Calculated properties

The (010) surface of ScAlO3 [P21/m] (9.7 Å film) was studied in DFT (PBEsol), where its surface energy per unit area equals 1.55 J/m^2.
Within optB88-vdW, the TaRh$_3$(0001) surface [P6$_3$/mmc, #194] (film thickness 4.4 Å) (remark: doubtful: it includes the strain energy of another functional's geometry) is found to have a surface energy per unit area of 2.43 J/m^2.
The (101) surface of Zr4CuAs [P4/mcc] (8.3 Å film) was studied in HSE12 (remark: doubtful: it includes the strain energy of another functional's geometry), where its surface energy per unit area equals 1.75 J/m^2.
the BaIrGe(100) surface [P4/nmm, #129] (film thickness 8.4 Å) was studied in MACE-MPA-0 (machine-learned potential), where its surface energy per unit area equals 0.62 J/m^2.
Within MS1, the (100) surface plane of rubidium iodate (RbIO$_3$) [Pmn2$_1$, #31] (film thickness 12.6 Å) (remark: doubtful: it includes the strain energy of another functional's geometry) is found to have a surface energy per unit area of 0.18 J/m^2.
Within DFT (LDA), a (010) slab of Ga2SSeTe [Cm] (7.8 Å thin film) (remark: doubtful: it includes the strain energy of another functional's geometry) is found to have a surface energy per unit area of 0.49 J/m^2.
Within DFT (PBEsol), the BeZn$_2$SSe$_2$(100) surface [Imm2, #44] (film thickness 5.7 Å) is found to have a surface energy per unit area of 0.49 J/m^2.
Within hybrid DFT (HSE06), the zircon-type lutetium vanadate(100) surface (film thickness 3.5 Å) is found to have a surface energy per unit area of 0.67 J/m^2.
The (110) surface of V2Pt3Zn [P4/mmm] (7.7 Å film) was studied in DFT (r2SCAN), where its surface energy per unit area equals 2.48 J/m^2.
the Ta$_3$W$_4$Mo(110) surface [P4/mmm, #123] (film thickness 9.0 Å) was studied in r²SCAN+SOC (remark: doubtful: it includes the strain energy of another functional's geometry), where its surface energy per unit area equals 3.20 J/m^2.
Within hybrid DFT (HSE06), the Cs$_5$CuAs$_2$(10$\bar{1}$0) surface [R$\bar{3}$m, #166] (film thickness 7.1 Å) (remark: doubtful: it includes the strain energy of another functional's geometry) is found to have a surface energy per unit area of 0.18 J/m^2.
Within r²SCAN+SOC, the TiAg$_4$(100) surface [I4/m, #87] (film thickness 9.6 Å) (remark: doubtful: it includes the strain energy of another functional's geometry) is found to have a surface energy per unit area of 1.64 J/m^2.
the MgCdZn$_3$Te$_5$(010) surface [Cm, #8] (film thickness 6.6 Å) was studied in DFT (r2SCAN), where its surface energy per unit area equals 0.33 J/m^2.
Within DFT (PBEsol), the Ti$_5$AuIn$_4$(110) surface [P4/mmm, #123] (film thickness 8.3 Å) is found to have a surface energy per unit area of 1.48 J/m^2.
the ScCuOS(11$\bar{2}$0) surface [R$\bar{3}$m, #166] (film thickness 5.4 Å) was studied in hybrid DFT (HSE06), where its surface energy per unit area equals 0.87 J/m^2.
Within DFT (r2SCAN), the (100) surface of Ag2CuInS4 [I-4] (5.6 Å film) is found to have a surface energy per unit area of 0.43 J/m^2.